Computed values

[HSE06 hybrid DFT] SnSi7Ge8 (space group P3m1): formation energy per atom = 0.05 eV per atom
[r2SCAN meta-GGA] InGa5Al4P6Sb4 (space group C2): formation energy per atom = -0.38 eV per atom
[PET-OMat-S (machine-learned potential)] Ga3SiCPN2 (space group Pm): formation energy per atom = -0.23 eV per atom
[HSE06 hybrid DFT] Zr3SnN (space group Cmcm) (remark: doubtful: it includes the strain energy of another functional's geometry): formation energy per atom = -1.13 eV per atom
[DFT (PBEsol)] TiV5Pd3 (space group Fmm2): formation energy per atom = -0.10 eV per atom
[HSE06 hybrid DFT] Al2O3 (aluminum oxide) (space group C2/c): formation energy per atom = -3.04 eV per atom [expt.: Al2O3 (corundum, R-3c): formation enthalpy -1675.7 kJ/mol (single crystal, 298.15 K, combustion calorimetry)]
[r²SCAN+SOC] LaY4Al2 (space group R-3m) (remark: doubtful: it includes the strain energy of another functional's geometry): formation energy per atom = -0.25 eV per atom
[HSE06 hybrid DFT] MoPt3Cu2 (space group P4/mmm) (remark: doubtful: it includes the strain energy of another functional's geometry): formation energy per atom = -0.27 eV per atom